Crystal  Case  Theory  Remark  Result
non-crystalline In–Ga–Zn oxide with [In]:[Ga]:[Zn] = 3:2:1  In atom (neighbours O at 2.05, 2.07, 2.14, 2.16 and 2.28 Å; nearest metal Ga at 2.85 Å; 2.43 Å from the defect) at an O vacancy (charge +2; the missing O was bonded to 4 In; nearest metals In at 2.4 Å, In at 2.4 Å, In at 2.6 Å, In at 2.7 Å and Ga at 3.3 Å)  LAK on r²SCAN geometries  such values missed their lab check, which had only other elements; a learned potential made the glass; includes a lasting rearrangement of the glass  indium-115 quadrupolar coupling C_Q 258 MHz; η_Q 0.73
non-crystalline In–Ga–Zn oxide with [In]:[Ga]:[Zn] = 4:1:1  In atom (bonded to 5 O; to 6 O without the defect; 3.64 Å from the defect) at two interstitial H from a split H2 (charge 0; as one H on metal and a hydroxyl; the metals nearest to either H are In at 1.8 Å, In at 2.6 Å, In at 2.6 Å, In at 2.6 Å and In at 2.7 Å)  r2SCAN  such values missed their lab check, which had only other elements; a learned potential made the glass  indium-115 quadrupolar coupling C_Q -132 MHz; η_Q 0.54
non-crystalline In–Ga–Zn oxide with [In]:[Ga]:[Zn] = 5:1:3  In atom (bonded to 6 O at 2.10 to 2.39 Å), defect-free, quenched sample 6  HSE06 on r²SCAN geometries  such values missed their lab check, which had only other elements; a learned potential made the glass; the sign means little, as η is near 1  indium-115 quadrupolar coupling C_Q -189 MHz
a-In-Zn-O (cation ratio In:Zn = 2:1)  In atom (with a share of the trapped electrons; neighbours O at 2.20, 2.22, 2.23 and 2.40 Å; nearest metal In at 2.94 Å; 3.37 Å from the defect) at interstitial H (charge -1; as a hydroxyl; nearest metals In at 2.4 Å, In at 2.7 Å, In at 2.7 Å, In at 3.3 Å and In at 3.4 Å)  LAK on r²SCAN geometries  such values missed their lab check, which had only other elements; a learned potential made the glass; it may ionize in a larger cell; metals trap two of the electrons, and in HSE06 such forms are almost never as stable as charge +1  indium-115 quadrupolar coupling C_Q 220 MHz; η_Q 0.53